Calculated properties

At the PW91 level, HfGeSi2O8 (Pmmm, No. 47) (at a pressure of 5 GPa) shows a computed lowest direct band-gap energy E_dir of 1.904 eV.
According to DFT-PBEsol, LaBiAl2O6 (I-42m, No. 121) has a computed lowest direct band-gap energy E_dir of 2.585 eV.